Within r2SCAN+D4, Sb₄Te (space group No. 166) is found to have a volume per atom of 31 Å³ per atom.